TlGaSeTe [#156], (0001)-plane biaxial strain: -3.6%, cell clamped out of plane by PBE+D3(BJ) → nearest-neighbor distance averaged over all atoms 2.633 Å, shortest Tl–neighbor distance in the first coordination shell 2.604 Å
BiSeBr [Pnma], +1.6% uniaxial strain along [100], other dimensions held by PBE+D3(BJ) → nearest-neighbor distance averaged over all atoms 2.860 Å, shortest Br–neighbor distance in the first coordination shell 3.066 Å, largest Br–ligand distance in the first coordination shell 3.066 Å
MoVS4 [#187], uniaxially strained by +2% along [1-100], zero transverse strain by PBE+D3(BJ) → nearest-neighbor distance averaged over all atoms 2.373 Å, shortest V–neighbor distance in the first coordination shell 2.347 Å, largest V–ligand distance in the first coordination shell 2.360 Å
CdZn2O3 [#36], (001)-plane biaxial strain: +2%, cell clamped out of plane by PBE → nearest-neighbor distance averaged over all atoms 2.061 Å, shortest O–neighbor distance in the first coordination shell 2.007 Å, largest O–ligand distance in the first coordination shell 2.274 Å
Ga2AlPAs2 [#119], (100)-plane biaxial strain: -3.6%, cell clamped out of plane by PBEsol → nearest-neighbor distance averaged over all atoms 2.348 Å, shortest As–neighbor distance in the first coordination shell 2.377 Å, largest As–ligand distance in the first coordination shell 2.394 Å
Ti5Al2C3 [#166], uniaxially strained by +2% along [1-100], zero transverse strain by PBEsol → nearest-neighbor distance averaged over all atoms 2.250 Å, shortest C–neighbor distance in the first coordination shell 2.063 Å, largest C–ligand distance in the first coordination shell 2.204 Å
La2CuO4 [I4/mmm], on the lattice of Nd2CuO4 by PBEsol → nearest-neighbor distance averaged over all atoms 2.149 Å, mean distance between the lanthanum site and the 4 closest atoms 2.300 Å
vanadium monohydride [#225], lattice parameters set to NiH values by PBE → nearest-neighbor distance averaged over all atoms 1.861 Å, mean distance between the vanadium site and the 6 closest atoms 1.861 Å
sodium nitrate [#155], applied [1-100]–[0001] shear of +2.25% by PBE → nearest-neighbor distance averaged over all atoms 1.503 Å, shortest O–neighbor distance in the first coordination shell 1.268 Å, largest O–ligand distance in the first coordination shell 1.268 Å
ordered Pd2Ge0.5Si0.5 [#187], lattice parameters set to Ni4GeSi values by PBE → nearest-neighbor distance averaged over all atoms 2.362 Å, mean first-shell distance ⟨R⟩ for the Pd site 2.563 Å
diindium pentatelluride [#87], uniaxially strained by +2.25% along [001], zero transverse strain by PBEsol → nearest-neighbor distance averaged over all atoms 2.864 Å, shortest In–neighbor distance in the first coordination shell 2.839 Å, largest In–ligand distance in the first coordination shell 2.839 Å
BiGa2N3 [#156], lattice parameters set to InGa2N3 values by PBE → nearest-neighbor distance averaged over all atoms 1.976 Å, mean distance between the bismuth site and the 4 closest atoms 2.278 Å